{"formula": "OH- and NH-terminated β-Si3N4(0001) (6.0 OH/nm², 6.0 NH/nm²)", "case": "reaction O-H* + Mo(NMe2)4 → O-Mo(NMe2)3* + HNMe2 (Mo(NMe2)4 = tetrakis(dimethylamido)molybdenum), 1.50 nm² cell", "xc": "optB88-vdW//r2SCAN+rVV10", "remark": "not checked against measurements; the slab has a lower form", "reaction energy (from the separated reactants to the separated products) [eV]": -1.10}
{"formula": "Ge(100)-(2×1):Cl with one Cl on each dimer atom", "case": "etch step (*Ge)2(*GeCl)GeCl → the surface without it + GeCl2(g) (GeCl2 leaving, with its neighbour's Cl), 1.28 nm² cell", "xc": "r2SCAN+rVV10", "remark": "this method missed its lab check on desorption; for the first to leave a perfect terrace", "reaction energy (to the separated products) [eV]": 3.69}
{"formula": "dissociation of adsorbed SiHCH3 into SiCH3* and H* on Si-terminated TaSi2(10-12)", "xc": "rev-vdW-DF2", "remark": "not checked against measurements; the surface itself rearranges", "reaction energy (each species adsorbed separately) [eV]": -0.13}
{"formula": "the reaction Al(CH3CH(CH3)O)(N(CH3)2)* → Al(N(CH3)2)* + CH3CH(CH3)O* on Al-terminated γ-TiAl(110)", "xc": "RPBE//rev-vdW-DF2", "remark": "this method puts whole depositions too far uphill", "reaction energy (each species adsorbed separately) [eV]": 0.59}
{"formula": "splitting of Ru(PF3)5* into co-products Ru(PF3)4* and PF3* on the (0001) face of ruthenium", "xc": "optB88-vdW//rev-vdW-DF2", "remark": "this method puts whole depositions too far uphill", "reaction energy (each species adsorbed separately) [eV]": -2.67}
{"formula": "BPSG with an atomic ratio B:P:Si = 3:2:14 (modeled as Si28B6P4O75)", "case": "reaction P-O + NH3 → P-NH2 + H-O of one molecule with one P-O bond, lowest found in a search over such bonds", "xc": "PBE0-D3(BJ) on r2SCAN+rVV10 geometries", "remark": "the same calculation in r2SCAN+rVV10 missed its lab check on reaction energies; the glass is a bond-switching model", "reaction energy (from the free gas and the empty glass, negative if favourable) [eV]": -0.66}
{"formula": "the reaction TaHCl4* → TaCl4* + H* on Al-terminated Al3Ta(110)", "xc": "r2SCAN+rVV10//rev-vdW-DF2", "remark": "this method puts whole depositions too far uphill; the program warned about an electronic state", "reaction energy (each species adsorbed separately) [eV]": -0.15}
{"formula": "loss of one H atom from adsorbed 2,4-pentanedionate to give CH3C(O)CHC(CH2)O(a) and H(a) on Mo(321)", "case": "acac: acetylacetonate", "xc": "optB88-vdW//rev-vdW-DF2", "remark": "not checked against measurements", "reaction energy (each species adsorbed separately) [eV]": -0.58}
{"formula": "reaction Ni(tmeda)Cl2* + SiCl3* → Ni(tmeda)Cl* + SiCl4* on Ni-terminated δ-Ni2Si(100) (axes b < a < c)", "case": "tmeda: tetramethylethylenediamine", "xc": "RPBE//rev-vdW-DF2", "remark": "this method puts whole depositions too far uphill", "reaction energy (each species adsorbed separately) [eV]": 0.09}
{"formula": "methylated a-SiO2 representing SiOCH, with surface densities of 2.8 nm⁻² for Si-CH3 and 1.4 nm⁻² for OH", "case": "reaction OH* + CF3C2H4SH → C3H4F3S* + H2O, 1.45 nm² cell", "xc": "optB88-vdW//r2SCAN+rVV10", "remark": "not checked against measurements; one patch of a glass that a learned potential made; the slab may have a lower form", "reaction energy (from the separated reactants to the adsorbed products) [eV]": -0.08, "reaction energy (from the separated reactants to the separated products) [eV]": 0.32, "reaction energy (from the separated reactants to the separated products, with the surface annealed) [eV]": 0.14, "desorption energy of the gaseous product [eV]": 0.39}
{"formula": "Si(100)-(2×1):F with one F on each dimer atom", "case": "etch step (*Ge)2SiF2 + F(g) → (*Ge)SiF3 + *Ge• (F• breaking the Si-Ge back bond, from the Si side; once the site has reacted with 1 F2; Ge in place of three of the site's Si neighbours), 1.18 nm² cell", "xc": "RPBE//r2SCAN+rVV10", "remark": "not checked against measurements; the path was followed in a higher electronic state", "reaction energy (from the separated reactants to the product) [eV]": -3.92}
{"formula": "splitting of the adsorbed amidinate complex Al(CH3CH(CH2)CH3)(Me-amd) into Al(Me-amd) and CH3CH(CH2)CH3 adsorbates on CoAl(110) terminated by aluminum and cobalt", "case": "Me-amd: N,N'-dimethylacetamidinate", "xc": "RPBE//rev-vdW-DF2", "remark": "this method puts whole depositions too far uphill", "reaction energy (each species adsorbed separately) [eV]": -0.45}